* Ag2TaNbO6 (silver tantalum niobium oxide) in R3, no. 146: an independent-particle absorption spectrum (r2SCAN, shifted to HSE06's gap) calculated blueshift of the optical absorption onset from the electronic band gap 0.08 eV, optical birefringence at 589 nm 0.066, n(589 nm) 2.39
* GaN3 (gallium nitride) in I4/mcm, no. 140: an independent-particle absorption spectrum (r2SCAN, shifted to HSE06's gap) calculated blueshift of the optical absorption onset from the electronic band gap 0.72 eV, optical birefringence at 589 nm 0.091, n(589 nm) 2.75
* CuNb2HS4 in Pmma: an independent-particle absorption spectrum (r2SCAN, shifted to HSE06's gap) calculated blueshift of the optical absorption onset from the electronic band gap 0.80 eV, optical birefringence at 589 nm 0.928, n(589 nm) 4.56
* N1 O5 Ta2 Y1 in Pc, no. 7, gap: HSE06, wavelength: 589, thickness: 500: an independent-particle absorption spectrum (r2SCAN, shifted to HSE06's gap) calculated blueshift of the optical absorption onset from the electronic band gap 0.03 eV, n(589 nm) 2.32, optical birefringence at 589 nm 0.012
* ThMo6S8 (thorium molybdenum sulfide) in R-3, no. 148, gap: G0W0, wavelength: 589, thickness: 100: an independent-particle absorption spectrum (r2SCAN, shifted to G0W0's gap) calculated blueshift of the optical absorption onset from the electronic band gap 0.21 eV, n(589 nm) 4.78, optical birefringence at 589 nm 0.077
* Sn27O52 (tin oxide) in P2/m, no. 10, gap: G0W0, wavelength: 589, thickness: 500: an independent-particle absorption spectrum (r2SCAN, shifted to G0W0's gap) calculated blueshift of the optical absorption onset from the electronic band gap 1.94 eV, n(589 nm) 1.95, optical birefringence at 589 nm 0.126
* Ca2 La2 Nb1 O12 Ta1 V2 in Pc, no. 7, gap: own, wavelength: 589, thickness: 30: r2SCAN+U calculated blueshift of the optical absorption onset from the electronic band gap 0.21 eV, calculated Kane energy parameter of the lowest vertical band-to-band transition 0.01 eV, n(589 nm) 2.15, optical birefringence at 589 nm 0.273
* HfO2 (hafnium oxide) in Pnma, no. 62, gap: HSE06, wavelength: 589, thickness: 500: an independent-particle absorption spectrum (r2SCAN, shifted to HSE06's gap) calculated blueshift of the optical absorption onset from the electronic band gap 0.26 eV, n(589 nm) 1.95, optical birefringence at 589 nm 0.171; vs experiment: HfO2 (phase not stated): refractive index = 2.08 (at 480 nm)
* Mg3GaAlTe4 (magnesium gallium aluminum telluride) in I-4m2, no. 119: an independent-particle absorption spectrum (r2SCAN+rVV10, shifted to HSE06's gap) calculated blueshift of the optical absorption onset from the electronic band gap 0.77 eV, optical birefringence at 589 nm 0.013, n(589 nm) 2.80
* ZnPtW2S8 (zinc platinum tungsten sulfide) in P4_2/mcm, no. 132: an independent-particle absorption spectrum (r2SCAN, shifted to HSE06's gap) calculated blueshift of the optical absorption onset from the electronic band gap 0.72 eV, optical birefringence at 589 nm 0.478, n(589 nm) 2.73
* B2 O47 Si18 Zn8 in C2, no. 5, gap: HSE06, wavelength: 355, thickness: 500: an independent-particle absorption spectrum (r2SCAN, shifted to HSE06's gap) calculated blueshift of the optical absorption onset from the electronic band gap 0.10 eV, n(355 nm) 1.56, optical birefringence at 355 nm 0.014
* Si3F10 in Pm, gap: HSE06, wavelength: 589, thickness: 500: an independent-particle absorption spectrum (r2SCAN, shifted to HSE06's gap) calculated blueshift of the optical absorption onset from the electronic band gap 0.00 eV, n(589 nm) 1.36, optical birefringence at 589 nm 0.184
* BiCrMoO6 in Pna21, gap: own, wavelength: 589, thickness: 500: r2SCAN+U calculated blueshift of the optical absorption onset from the electronic band gap 0.19 eV, calculated Kane energy parameter of the lowest vertical band-to-band transition 0.04 eV, n(589 nm) 3.62, optical birefringence at 589 nm 0.431
* As4 Ge5 P25 in C2, no. 5: an independent-particle absorption spectrum (r2SCAN+rVV10, shifted to HSE06's gap) calculated blueshift of the optical absorption onset from the electronic band gap 0.05 eV, optical birefringence at 589 nm 0.370, n(589 nm) 3.62
* Na2S3 (sodium sulfide) in C2/c, no. 15, gap: HSE06, wavelength: 589, thickness: 500: an independent-particle absorption spectrum (r2SCAN+rVV10, shifted to HSE06's gap) calculated blueshift of the optical absorption onset from the electronic band gap 0.79 eV, n(589 nm) 2.19, optical birefringence at 589 nm 0.680
* Al4 Au3 Li1 Mg4 O12 in C2/m, no. 12: an independent-particle absorption spectrum (r2SCAN, shifted to HSE06's gap) calculated blueshift of the optical absorption onset from the electronic band gap 0.85 eV, optical birefringence at 589 nm 0.484, n(589 nm) 2.39
* O6 Po1 Ti2 in Pbcn, no. 60, gap: HSE06, wavelength: 589, thickness: 500: an independent-particle absorption spectrum (r2SCAN, shifted to HSE06's gap) calculated blueshift of the optical absorption onset from the electronic band gap 0.16 eV, n(589 nm) 2.61, optical birefringence at 589 nm 0.156
* RbSc2TaO6 (rubidium scandium tantalum oxide) in R-3, no. 148, gap: HSE06, wavelength: 589, thickness: 500: an independent-particle absorption spectrum (r2SCAN, shifted to HSE06's gap) calculated blueshift of the optical absorption onset from the electronic band gap 0.18 eV, n(589 nm) 1.80, optical birefringence at 589 nm 0.176
* Cr2O3 (chromium oxide) in R-3c, no. 167, gap: own, wavelength: 193, thickness: 500: r2SCAN calculated blueshift of the optical absorption onset from the electronic band gap 0.07 eV, calculated Kane energy parameter of the lowest vertical band-to-band transition 0.04 eV, n(193 nm) 2.04, optical birefringence at 193 nm 0.271; vs experiment: refractive index = 2.551 (hexagonal, at 589 nm)
* Br1 In1 Mo1 Te2 in Pca2_1, no. 29: an independent-particle absorption spectrum (r2SCAN+rVV10, shifted to HSE06's gap) calculated blueshift of the optical absorption onset from the electronic band gap 0.00 eV, optical birefringence at 589 nm 0.869, n(589 nm) 4.60
* Zn9Ga4Te11 (zinc gallium telluride) in Pmm2, no. 25: an independent-particle absorption spectrum (r2SCAN+rVV10, shifted to HSE06's gap) calculated blueshift of the optical absorption onset from the electronic band gap 0.35 eV, optical birefringence at 589 nm 0.214, n(589 nm) 3.44
* As3 Cs3 Cu1 Na1 Si1 in P-6, no. 174: an independent-particle absorption spectrum (r2SCAN, shifted to HSE06's gap) calculated blueshift of the optical absorption onset from the electronic band gap 0.12 eV, optical birefringence at 589 nm 1.310, n(589 nm) 3.44
* As2 Br1 Ga2 H1 in P3m1, no. 156: an independent-particle absorption spectrum (r2SCAN, shifted to HSE06's gap) calculated blueshift of the optical absorption onset from the electronic band gap 0.07 eV, optical birefringence at 589 nm 0.532, n(589 nm) 2.99
* As4 Cd2 Ge1 in Pnma, no. 62: an independent-particle absorption spectrum (r2SCAN+rVV10, shifted to HSE06's gap) calculated blueshift of the optical absorption onset from the electronic band gap 0.28 eV, optical birefringence at 589 nm 0.719, n(589 nm) 4.30
* In1 O4 Si1 Y1 in Pnma, no. 62: an independent-particle absorption spectrum (r2SCAN, shifted to HSE06's gap) calculated blueshift of the optical absorption onset from the electronic band gap 0.00 eV, optical birefringence at 589 nm 0.946, n(589 nm) 2.52
* TlInGaI3 (thallium indium gallium iodide) in P2_1/m, no. 11, gap: HSE06, wavelength: 589, thickness: 500: an independent-particle absorption spectrum (r2SCAN, shifted to HSE06's gap) calculated blueshift of the optical absorption onset from the electronic band gap 0.21 eV, n(589 nm) 3.22, optical birefringence at 589 nm 0.258
* Ge1 S2 in P4_2/nmc, no. 137: an independent-particle absorption spectrum (r2SCAN+D4, shifted to HSE06's gap) calculated blueshift of the optical absorption onset from the electronic band gap 0.35 eV, optical birefringence at 589 nm 0.005, n(589 nm) 2.52; vs experiment: Ge1 S2 (amorphous): refractive index = 2.1635 (at 532 nm)
* GdAu3O6 (gadolinium gold oxide) in I4_1/a, no. 88, gap: HSE06, wavelength: 1064, thickness: 500: an independent-particle absorption spectrum (r2SCAN, shifted to HSE06's gap) calculated blueshift of the optical absorption onset from the electronic band gap 0.39 eV, n(1064 nm) 2.45, optical birefringence at 1064 nm 0.202
* Mg3 Se2 Te2 in P2_1/c, no. 14, gap: HSE06, wavelength: 589, thickness: 500: an independent-particle absorption spectrum (r2SCAN, shifted to HSE06's gap) calculated blueshift of the optical absorption onset from the electronic band gap 0.33 eV, n(589 nm) 2.58, optical birefringence at 589 nm 0.212
* alpha-PbO2-type SnO2 in Pbcn, no. 60: an independent-particle absorption spectrum (r2SCAN, shifted to G0W0's gap) calculated blueshift of the optical absorption onset from the electronic band gap 0.13 eV, optical birefringence at 589 nm 0.034, n(589 nm) 1.96; vs experiment: SnO2 (cassiterite, P42/mnm): size of the birefringence = 0.1 (single crystal, natural gem); SnO2 (tetragonal, P42/mnm): refractive index = 1.997 (293 K)
* As3 Cd1 Cu1 K2 Si1 in Pm, no. 6: an independent-particle absorption spectrum (r2SCAN, shifted to HSE06's gap) calculated blueshift of the optical absorption onset from the electronic band gap 0.48 eV, optical birefringence at 589 nm 1.641, n(589 nm) 3.22
* CoVO4 (cobalt vanadium oxide) in Cc, no. 9: r2SCAN+U calculated blueshift of the optical absorption onset from the electronic band gap 0.18 eV, optical birefringence at 589 nm 0.795, n(589 nm) 3.89